Simulation summary

S on N's site at the threading screw (c-type) dislocation in hexagonal GaN (#186) (Burgers vector [0001], line along [0001], lowest core structure found, one defect per 10.4 Å of line) was studied in r2SCAN meta-GGA (remark: not checked against measurements), where its charge transition level ε(+1/-1) at the dislocation core, relative to the bulk VBM equals 2.20 eV.
Within rev-vdW-DF2//r²SCAN+rVV10, the etch step *AlF2 + *F → AlF3(g) (the Al is an adatom, and takes F from the terrace) on F-covered NiAl(110) (1.1 F/nm² on the terrace) (0.92 nm² cell) (remark: not checked against measurements) is found to have an E$_{des}$(product) of 1.31 eV and a negative of the adsorption energy of the gaseous product in its most stable adsorbed form found of 1.85 eV.
oxygen interstitial defect in amorphous In-Ga-Zn oxide of metal composition In:Ga:Zn = 1:2:1 (at a site where it rests at charge 0 as a peroxide ion, with O bonded to Ga at 1.93 Å, Zn at 2.11 Å, and O bonded to Ga at 1.93 Å, In at 2.23 Å, Fermi level at the conduction band minimum, against ½O2) was studied in DD-PBE0 (remark: a learned potential made the glass; not checked against measurements, and a related check on crystals missed; a single hole may be bound too weakly; one site in one model), where its formation energy at charge -1 equals -0.27 eV.
gaseous Zn(Me-amd)2 (name: bis(N,N'-dimethylacetamidinato)zinc) was studied in ωB97M-V//ωB97X-D3(BJ), where its ΔE$_{relax}$ (cation, neutral geometry → cation geometry) equals -0.20 eV.
The reaction O-[C6H15Si]* + Ru(EtCp)2 → O-Ru(EtCp)* + [C6H15Si]EtCp (Ru(EtCp)2 = bis(ethylcyclopentadienyl)ruthenium) at a full inhibitor layer of butyl(dimethylamino)dimethylsilane (bound by SiMe2(nBu)(NMe2) + H* → SiC6H15* + C2H7N; 0.7 per nm²) on methylated amorphous SiO$_2$ with 2.8 Si-CH$_3$/nm² and 1.4 OH/nm² (model of SiOCH) (1.45 nm² cell) was studied in ωB97M-V//r²SCAN+rVV10 (remark: not checked against measurements; one patch of a glass that a learned potential made; the slab may have a lower form), where its ΔE$_r$ for forming the adsorbed products from the non-interacting reactants equals 2.67 eV and its E(separated products) − E(separated reactants) equals 3.87 eV.
atomic H adsorbed on Si-terminated C49-TiSi2(021) (axes a < c < b) was studied in optB88-vdW//rev-vdW-DF2 (remark: the same calculation in rev-vdW-DF2 missed its lab check), where its ΔE$_f$ (vs. H$_2$(g)) equals -0.39 eV.
Within B2GP-PLYP-D3(BJ)//ωB97X-D3(BJ), the gas-phase dissociative electron attachment e⁻ + NiOBr → NiO + Br⁻ (remark: not checked against measurements; spin-contaminated) is found to have an E$_{th}$ (thermochemical, 0 K) of -0.02 eV.
Within HSE06 hybrid DFT, interstitial H next to interstitial O in bixbyite In2O3 (Ia-3) (charge 0, spin 1/2, about C1 symmetry, nucleus: In with 6 O at 2.13 to 2.21 Å, 2.13 Å from the atom with the most spin) (remark: this charge is never the stable one; the isotropic part lacks core polarization) is found to have an isotropic hyperfine coupling constant a$_{iso}$ for ¹¹⁵In of -132 MHz and an anisotropic ¹¹⁵In hyperfine interaction constant b (A∥ = a + 2b) of 1.51 MHz.
Within HSE06 hybrid DFT, the N_O defect in a-In-Ga-Zn-O with a cation ratio of In:Ga:Zn = 3:2:1 (mean over 4 sites with 1 In + 1 Ga + 1 Zn around the defect's anion, Fermi level at the conduction band minimum, against ½N2 and ½O2) (remark: a learned potential made the glass; not checked against measurements, and a related check on crystals missed; a single hole may be bound too weakly) is found to have a formation energy at charge 0 of 4.55 eV.
the reaction Mo(C6H6)2* → Mo(cyclo[CCHCHCHCHCH])(C6H6)* + H* on Mo(110) precovered with 4.6 O per nm² (1.75 nm² cell) was studied in optB88-vdW//rev-vdW-DF2 (remark: the same calculation in rev-vdW-DF2 missed its lab check on clean surfaces' barriers; any barrier to entering the layer is left out), where its E$_a$,app (from the gas-phase reactant) equals -0.99 eV.
Within r2SCAN meta-GGA, oxygen interstitial (O_i) in amorphous Ga-Zn oxide with Ga:Zn = 5:1 (at a site where it rests at charge 0 as a peroxide ion, with O bonded to Ga at 1.94 Å, Ga at 2.03 Å, and O bonded to Ga at 1.91 Å, Ga at 2.08 Å) (remark: a learned potential made the glass; not checked against measurements, and a related check on crystals missed; one site in one model) is found to have a (0/2−) defect level above the top of the valence band of 0.58 eV.
Within CCSD(T)//ωB97X-D3(BJ), the gas-phase dissociation Te(NMe2)(OH) → Te(NMe2) + OH (remark: not checked against measurements) is found to have a bond cleavage energy at 0 K of 2.80 eV.